Calculated properties

Task: estimate the ωB97X-D3(BJ) result for the gas-phase insertion pathway from SiBr$_4$ + SiH$_2$ to SiH$_2$BrSiBr$_3$.
Answer: Si···Br separation in the product after cleavage of this bond 3.62 Å, MBO of the broken Si–Br bond in the product 0.03, Si-Si distance (new bond in the product) 2.31 Å, Si-Si Mayer bond order (new bond in the product) 0.92, length of the new silicon–bromine bond in the reaction product 2.21 Å and Mayer bond order of the product's new silicon–bromine bond 1.14